First-principles data

Task: estimate the r²SCAN result for lithium platinum silicide (LiPt3Si6) [Immm].
Answer: volume per atom 15.1 Å3/atom